Calculated properties

## Zr₂Co (I4/mcm)
linear response in LDA results
Stoner factor (maximum value): 0.69

## Zr6TiN6H2 (R-3m)
linear response in LDA results
Stoner factor (maximum value): 0.46